Computed values

atomic chlorine adsorbed on molybdenum (110) with chlorine preadsorbed at 8.9 atoms/nm², 1.12 nm² cell by rev-vdW-DF2 => net QTAIM charge on the adsorbate -0.55 e, adsorption-induced work function shift Δφ -0.07 eV, maximum harmonic vibrational wavenumber of the adsorbate 241 cm⁻¹
interstitial H in amorphous InGaZnO4 of low density (5.53 g/cm³), charge -1, as a hydroxyl whose O is bonded to Zn at 1.96 Å, In at 2.12 Å, with the next O 2.27 Å from H by r2SCAN (remark: a learned potential made the glass; this method's wavenumbers just missed their lab check) => ν_O-H (harmonic) 3710 cm⁻¹, O-H bond length 0.967 Å, q_Bader(H) 0.56 e
cubic STO (space group Pm-3m), Mg_Ti center by HSE06 (remark: a further charge may be stable) => highest thermodynamically stable charge state 0.00 e, lowest thermodynamically stable charge state -2 e
silicon, S_Si–V_Si pair, charge +1, spin 1/2, about Cs symmetry, nucleus: Si with 4 Si at 2.34 to 2.38 Å, 5.91 Å from the atom with the most spin, mean of 2 alike by r2SCAN on HSE06 geometries (remark: the isotropic part lacks core polarization) => ²⁹Si isotropic hf coupling (Axx + Ayy + Azz)/3 -22.0 MHz, b(²⁹Si) (A∥ = a + 2b) -3.53 MHz
the gas-phase ion-pair formation e⁻ + tBuNH2 → (CH3)2CNH2⁺ + CH3⁻ + e⁻, parent molecule: tert-butylamine by PBE0-D3(BJ)//ωB97X-D3(BJ) (remark: not checked against measurements) => thermochemical onset at 0 K 8.65 eV
an O vacancy with added 2 F near the interface of amorphous HfO2 on monolayer WSe2, 2.0 Å into the amorphous HfO2 from interface 1 by r2SCAN+rVV10 (remark: one site in one model; the defect moves or rebonds away from this site; includes a wider rearrangement of the stack; a lower structure may be missing; not checked against measurements) => passivation reaction energy (negative if exothermic) exchanging atoms with F2 molecules (Fermi level at mid-gap of monolayer WSe2) -10.08 eV, passivation reaction energy (negative if exothermic) from 2 HF, releasing H2 (Fermi level at mid-gap of monolayer WSe2) -4.46 eV
the gas-phase dissociative ionization e⁻ + RhBr2 → RhBr⁺ + Br + 2 e⁻ by r2SCAN-D4//ωB97X-D3(BJ) (remark: not checked against measurements; includes a large, rough spin-orbit shift) => thermochemical onset at 0 K 11.49 eV
Ru2Si (space group Pnma), Si_Ru center, the 4c Ru site whose nearest neighbor is Si at 2.45 Å by PBEsol + defect scattering theory (remark: not checked against measurements) => orientationally averaged specific residual resistivity (dilute limit) 50.5 μΩ cm per at.%
gas-phase reaction HfCl4 + SiH(OSiH3)3 → HfHCl3 + SiCl(OSiH3)3, second reactant: a molecular model of a hydride; surface modeled: silica by ωB97X-D3(BJ) => entropy change of the reaction at 298 K and 1 bar 32.5 J/(mol K), zero-point energy correction to the reaction enthalpy -5.9 kJ mol⁻¹
amorphous phase of In-Ga-Zn-O with 2:1:3 cation stoichiometry, O atom (bonded to 3 In; to 3 In and 1 Zn without the defect; 2.41 Å from the defect) at an O vacancy holding one H (charge -1; as H on metal; the missing O was bonded to 1 In, 2 Ga and 1 Zn; nearest metals Ga at 1.3 Å, In at 1.7 Å, Zn at 2.7 Å, Ga at 3.1 Å and Zn at 3.3 Å) by r2SCAN (remark: not checked against measurements; a learned potential made the glass; metals trap two of the electrons, and in HSE06 such forms are almost never as stable as charge +1; without the cell's charged background, about 0.2 eV higher per unit of positive charge; with the core hole its sign may differ) => initial-state O 1s core-level binding energy shift relative to the O average in the defect-free film -0.35 eV, O 1s binding energy shift in the initial-state approximation, relative to the same atom without the defect -0.54 eV
Sc,F-codoped t-HfO2 (P42/nmc) with 12.5% Sc on the cation sublattice and 6.25% F on the anion sublattice, stress-free, one quasi-random Hf28Sc4O60F4 cell by r2SCAN (remark: the same calculation in r2SCAN+rVV10 missed its lab check; the tetragonal cell is distorted, and is tetragonal only on average) => one third of the trace of the static dielectric tensor at fixed strain 26.0, minimum principal static dielectric constant (clamped, constant strain) 18.9, intermediate principal static dielectric constant at constant strain 28.0, highest principal component of the static clamped-strain permittivity 31.2
chlorine-passivated silicon (001) surface with 2×1 periodicity, reaction PH3(g) + Cl* → PH2* + HCl(g) (exchange with a surface group; the two bonds swap partners) at a surface Ge atom next to Ge, 2.36 nm² cell by r2SCAN+rVV10 (remark: not checked against measurements; includes a rearrangement after desorption) => overall reaction barrier, maximum energy rise from any state to a subsequent state, including product desorption 0.66 eV
a-SiO2 with an OH site density of 4.1 sites/nm², reaction O-H* + RuO4 → O-RuO3(OH)* at a full inhibitor layer of pivalic acid (bound by tBuCOOH + OH* → C5H9O2* + H2O; 2.8 per nm²), 1.45 nm² cell by HSE06-D3(BJ)//r2SCAN+rVV10 (remark: not checked against measurements; its electronic state is in doubt; one patch of a glass that a learned potential made; the slab has a lower form) => reaction energy from the separated reactants to the adsorbed products 0.80 eV
BaGe3Ir (space group I4mm), r2SCAN structure by LAK => G/A (ballistic) across (001) 0.415 ×10¹⁵ S/m², G/A (ballistic) across (100) 0.319 ×10¹⁵ S/m², G/A (ballistic) across (110) 0.309 ×10¹⁵ S/m², G/A (ballistic) across (101) 0.353 ×10¹⁵ S/m², G/A (ballistic) across (111) 0.328 ×10¹⁵ S/m²
a-In-Zn-O (cation ratio In:Zn = 1:2), metal with a share of the trapped electrons at interstitial H (charge -1; with two electrons trapped on metals) by r2SCAN ΔSCF (remark: not checked against measurements; a learned potential made the glass; most sites may ionize in a larger cell; some sites include a lasting rearrangement of the glass; most sites are probably less stable than at charge +1) => 1-sigma scatter of the In 3d core-electron binding energy shift (ΔCEBE) across 9 sites where the atom concerned is indium 0.27 eV
zircon (ZrSiO4), V_Si center, in its lowest form at each charge by HSEsol (remark: a doubtful state; not checked against measurements) => V_rel (q = -1, EF = VBM) 3.7 Å^3, defect relaxation volume in charge state -1 at EF = E_CBM -0.4 Å^3
AlF/W(110) by optB88-vdW//rev-vdW-DF2 (remark: the same calculation in rev-vdW-DF2 missed its lab check) => adsorbate binding energy (negative = attractive) -2.57 eV, formation energy relative to Al(s), HF(g) and H2(g) -2.73 eV
(010) face of orthorhombic NiSi (Pnma, b shortest), initially bare, with hydrogen adsorbed at an areal density of 7.1 atoms nm⁻², reaction H(g) → H(surface), 1.13 nm² cell by RPBE//r2SCAN+rVV10 (remark: not checked against measurements; a rebuilt layer, which a real surface needn't reach; the starting surface has a lower form) => avg. reaction energy, zero to current coverage -2.55 eV
the reaction CHCNH2* → CCNH2* + H* on Co(0001) by rev-vdW-DF2 (remark: this method missed its lab check) => reaction barrier measured from the adsorbed reactant 0.89 eV, energy of the activated complex relative to the reactant in the gas phase -2.24 eV
the gas-phase dissociative ionization e⁻ + Pt(MeCp)Me2 → Pt(MeCp)Me + CH3⁺ + 2 e⁻ by ωB97M-V//ωB97X-D3(BJ) (remark: not checked against measurements; a ground state's spin is unsure) => thermochemical onset at 0 K 12.32 eV
the reaction Ti(NH2)Br* → Ti(NH)Br* + H* on N/Ti-terminated TiN(100) by r2SCAN+rVV10//rev-vdW-DF2 (remark: this method puts whole depositions too far uphill) => reaction energy relative to isolated adsorbed species, without coadsorbate interactions 0.51 eV
antipolar orthorhombic Pbca HfO2 with an uncompensated oxygen-vacancy concentration of 1.56% of O sites, stress-free, Hf32O63 cell by HSE06 on r2SCAN+rVV10 geometries (remark: not checked against measurements) => highest occupied state relative to that of the ferroelectric Pca2_1 phase (anion alignment) -0.02 eV, ΔEC relative to the polar Pca21 phase (aligned at the anions) -0.01 eV
zinc blende boron arsenide, W_B center by r2SCAN => tungsten Bader net charge at a total defect charge of +1 0.89 e, tungsten Bader net charge at a total defect charge of 0 0.82 e, tungsten Bader net charge at a total defect charge of -1 0.74 e, tungsten Bader net charge at a total defect charge of -2 0.68 e
reaction SiC* → C* + Si* on Si-terminated CoSi2(111) by harmonic transition-state theory on r2SCAN+rVV10//rev-vdW-DF2 (remark: the same calculation in rev-vdW-DF2 missed its lab check on barriers; the surface itself rearranges) => lg(k_rev/s⁻¹) at 300 °C, site-normalised, unit coverages 7.2